Calculated properties

compound  symmetry  theory  theoretical band gap [eV]
CaNi2GeSi  P4/nmm  r²SCAN  0.00